First-principles data

1. VS2 [No. 194]: r²SCAN+rVV10 (remark: the magnetic order is undecided) maximum local magnetic moment 0.90 μB, saturation magnetization 0.21 T, magnitude of the spin polarisation P at the Fermi energy 29 %, magnetic energy difference ΔE = E_other − EFM (lowest-energy other order) 0.0 meV per magnetic atom
2. Mg2Cr8Pd9Pt4Cu [P4/mmm]: r²SCANh maximum local magnetic moment 3.48 μB, saturation magnetization 0.00 T, magnetic energy difference ΔE = E_other − EFM (lowest-energy other order) -313 meV per magnetic atom
3. Co16Si15As [R3]: r2SCAN meta-GGA maximum local magnetic moment 1.39 μB, saturation magnetization 0.09 T, magnitude of the spin polarisation P at the Fermi energy 9 %, magnetic energy difference ΔE = E_other − EFM (lowest-energy other order) 7 meV per magnetic atom
4. ZnMn3TeO10 [P42nm]: r²SCAN+U maximum local magnetic moment 2.60 μB, saturation magnetization 0.00 T, magnetic energy difference ΔE = E_other − EFM (lowest-energy other order) -30.5 meV per magnetic atom